First-principles data

With OFR2, we obtain for Pd₉Mn₂Zr (space group P4/mmm, No. 123) (+2.4% axial strain along [100] at fixed cross-section) a D(E) averaged from about 0.4 eV below to about 0.4 eV above EF of 0.717 states/eV per atom, a spin polarisation of the electronic states near the Fermi level of 3.23 % and a highest spin magnetic moment among all atomic sites of 3.984 μ_B.
With HSE06 hybrid DFT, we obtain for CdLi₂Co₆Si₃ (space group Cmmm, No. 65) (remark: doubtful: a missing or small moment may come from starting with too little spin, or none) a D(E) averaged from about 0.4 eV below to about 0.4 eV above EF of 0.235 states/eV per atom.